{"formula": "VWS2Se2", "sg": "P1", "xc": "v2-sregTM", "density of states within about 0.4 eV of the Fermi level [states/eV per atom]": 0.525}
{"formula": "SnGe", "sg": "P-1", "case": "Al substituting for Sn (site 2 of 3), 1 in 12", "xc": "DFT-PBEsol", "density of states within about 0.4 eV of the Fermi level [states/eV per atom]": 0.187}
{"formula": "GaNi6Ta", "sg": "P-6m2", "case": "neutral vacancy on the Ni sublattice (site 2 of 2), 24-atom cell", "xc": "DFT-r2SCAN", "density of states within about 0.4 eV of the Fermi level [states/eV per atom]": 0.603}
{"formula": "Cu4Ni3Co3", "sg": "P3m1", "case": "substitutional Ir impurity at the Co site (next to 9 Co and 3 Cu), 16.7% Ir", "xc": "r2SCAN+rVV10", "density of states within about 0.4 eV of the Fermi level [states/eV per atom]": 0.733, "spin polarisation near the Fermi level [%]": -51.47, "net spin moment of the cell [μB]": 13.08, "largest spin moment on one atom [μB]": 1.996}
{"formula": "Bi2MnZr3Sc3", "sg": "P-62m", "xc": "DFT-PBEsol", "density of states within about 0.4 eV of the Fermi level [states/eV per atom]": 1.104, "spin polarisation near the Fermi level [%]": 3.42, "largest spin moment on one atom [μB]": 0.941}
{"formula": "La3NPBi", "sg": "P21/m", "xc": "vdW-DF-cx", "density of states within about 0.4 eV of the Fermi level [states/eV per atom]": 0.160}
{"formula": "Heusler TiCo2Al", "sg": "Fm-3m", "case": "Pt substituting for Co, 1 in 16", "xc": "r2SCAN+rVV10", "density of states within about 0.4 eV of the Fermi level [states/eV per atom]": 0.322, "net spin moment of the cell [μB]": 9, "largest spin moment on one atom [μB]": 1.032}
{"formula": "Al3GaN2As2", "sg": "P3m1", "xc": "DFT (LDA)", "density of states within about 0.4 eV of the Fermi level [states/eV per atom]": 0.115}
{"formula": "PbCu2S2Se", "sg": "Cm", "xc": "TM", "density of states within about 0.4 eV of the Fermi level [states/eV per atom]": 0.601}
{"formula": "B11 TiAg", "sg": "P4/nmm", "case": "Bi substituting for Ti, 1 in 16", "xc": "DFT-HSE06", "density of states within about 0.4 eV of the Fermi level [states/eV per atom]": 0.362}
{"formula": "LaScAl2", "sg": "Fm-3m", "xc": "DFT-r2SCAN", "density of states within about 0.4 eV of the Fermi level [states/eV per atom]": 0.442}
{"formula": "Al4CoFe3Mn4", "sg": "I4mm", "xc": "N12", "density of states within about 0.4 eV of the Fermi level [states/eV per atom]": 0.919, "spin polarisation near the Fermi level [%]": 7.18, "largest spin moment on one atom [μB]": 1.868, "energy of mixing from MnFeAl and MnCoAl in the P4/nmm structure [meV/atom]": -9.219}
{"formula": "CrScO4", "sg": "I41/amd", "xc": "TASK", "density of states within about 0.4 eV of the Fermi level [states/eV per atom]": 0.368, "spin polarisation near the Fermi level [%]": 99.91, "largest spin moment on one atom [μB]": 1.103}
{"formula": "PdCeSb2", "sg": "P4/nmm", "case": "neutral vacancy on the Sb sublattice (4-fold site), 32-atom cell", "xc": "DFT-HSE06", "density of states within about 0.4 eV of the Fermi level [states/eV per atom]": 0.691}
{"formula": "Ni4ScMg", "sg": "F-43m", "case": "neutral antisite Sc on the Ni sublattice, 24-atom cell", "xc": "revTPSS", "density of states within about 0.4 eV of the Fermi level [states/eV per atom]": 0.713}
{"formula": "CoInSb", "sg": "F-43m", "case": "neutral antisite In on the Co sublattice, 24-atom cell", "xc": "DFT-PBEsol", "density of states within about 0.4 eV of the Fermi level [states/eV per atom]": 0.447}
{"formula": "Al5InP4Sb2", "sg": "P3m1", "case": "neutral antisite Al on the Sb sublattice (next to 1 Al and 3 In), 48-atom cell", "xc": "r2SCAN+SOC", "remark": "doubtful: the average over energy may be far from the value at the Fermi level itself, and can even change the other way", "density of states within about 0.4 eV of the Fermi level [states/eV per atom]": 0.058}
{"formula": "Zn11MgY", "sg": "C2/m", "case": "middle pair", "xc": "vdW-DF", "density of states within about 0.4 eV of the Fermi level [states/eV per atom]": 0.240}
{"formula": "Co6NbTa", "sg": "P4/mmm", "xc": "MS1", "density of states within about 0.4 eV of the Fermi level [states/eV per atom]": 0.626}
{"formula": "SrCaGa4", "sg": "F-43m", "case": "neutral Sr-on-Ca antisite, 48-atom cell", "xc": "DFT-PBEsol", "remark": "doubtful", "density of states within about 0.4 eV of the Fermi level [states/eV per atom]": 0.534}
{"formula": "Ag3TeS3", "sg": "P21/m", "xc": "HSEsol", "density of states within about 0.4 eV of the Fermi level [states/eV per atom]": 0.181}
{"formula": "Ni3Ti5", "sg": "P4/mmm", "xc": "DFT (LDA)", "density of states within about 0.4 eV of the Fermi level [states/eV per atom]": 1.097}
{"formula": "Hf6FeIn2", "sg": "P-62m", "case": "Zn substituting for In, 1 in 6", "xc": "DFT-r2SCAN", "density of states within about 0.4 eV of the Fermi level [states/eV per atom]": 0.981}
{"formula": "CuBa2Ge3", "sg": "Fmmm", "case": "neutral vacancy on the Ge sublattice (site 1 of 2), 24-atom cell", "xc": "DFT-PBEsol", "density of states within about 0.4 eV of the Fermi level [states/eV per atom]": 0.449}